1. orthorhombic Cd2HgSSe2 (Cmc2_1, #36): GGA-PBEsol Debye temperature derived from elastic moduli 174.2 K
2. MgCd2Hg2O5 (P1): r2SCAN+rVV10 (remark: doubtful: the cell and its end members may not have kept one structure) mixing enthalpy with respect to I-4 MgCd4O5 and I-4 MgHg4O5 -3.178 meV per atom
3. tetragonal In2GeTe (I-42d, #122): PET-MAD-S 1.6 (machine-learned potential) lowest ω_opt(Γ) (< 0 if imaginary) 39.29 cm^-1
4. ZrTiSe4 (P2/m): r2SCAN+D3(BJ) (remark: without LO-TO splitting) ω_max(Γ) 288 cm^-1
5. rhombohedral BAlN2 (R3m, #160): GGA-PBEsol D_calc 3.348 g/cm3, ⟨d_NN⟩ 1.654 Å, lattice parameter a 2.843 Å, c-axis lattice parameter 27.98 Å, average of the 4 shortest interatomic distances from the B site 1.673 Å
6. AuAsTe (Cm): rVV10 (remark: without LO-TO splitting) ω_max(Γ) 196 cm^-1
7. monoclinic Zr2Au (C2/m, #12): r²SCAN heat of formation -0.5 eV/atom
8. rhombohedral LaAuO2 (R-3m, #166), (0001) plane strained biaxially by +1.5%: N12 strain energy 3.827 meV per atom, average in-plane normal stress (+ tensile, − compressive) 2.378 GPa
9. Ga2AlBSb4 (P-42m): r²SCAN (remark: doubtful: the gap is so narrow that the bands may be inverted) electron effective mass m* 0.18 m0
10. rhombohedral LaAuSeTe (R-3m, #166), using the LaAgSeTe cell parameters: GGA-PBEsol (remark: without LO-TO splitting) ω_max(Γ) 170 cm^-1
11. Sr3CaF8 (Pm-3m): PET-OMAD-S (machine-learned potential) average κ_L at 300 K 4.460 W m-1 K-1, directionally averaged lattice thermal conductivity at 300 K without isotope scattering 4.465 W m-1 K-1
12. orthorhombic CaZr2TeO8 (Cmmm, #65), (001) plane strained biaxially by +1.5%: GGA-PBEsol lowest ω_opt(Γ) (< 0 if imaginary) 99.99 cm^-1